DFT results

compound & functional & result \\
\hline
CHCCHCO on Ru(10-11) & rev-vdW-DF2 & ΔZPVE on adsorption 0.06 eV; Bader charge on the adsorbate (net) -1.17 e; adsorbate-induced work function change, one adsorbate per 0.93 nm² -0.41 eV; highest harmonic wavenumber of the adsorbate 3083 cm-1 \\
CH3NCH2 adsorbed on Si-terminated C49-TiSi2(021) (axes a < c < b) & rev-vdW-DF2 & ΔZPVE on adsorption 0.06 eV; Bader charge on the adsorbate (net) -1.28 e; adsorbate-induced work function change, one adsorbate per 1.36 nm² -0.55 eV; highest harmonic wavenumber of the adsorbate 3006 cm-1 \\
SiF(CH3)3 adsorbed on W(110) & rev-vdW-DF2 & ΔZPVE on adsorption 0.01 eV; Bader charge on the adsorbate (net) -0.07 e; adsorbate-induced work function change, one adsorbate per 1.14 nm² -0.99 eV; highest harmonic wavenumber of the adsorbate 3024 cm-1 \\
SiF3I adsorbed on Mo/Si-terminated tetragonal MoSi2(110) & rev-vdW-DF2 & ΔZPVE on adsorption 0.01 eV; Bader charge on the adsorbate (net) -0.04 e; adsorbate-induced work function change, one adsorbate per 1.25 nm² -0.13 eV; highest harmonic wavenumber of the adsorbate 939 cm-1 \\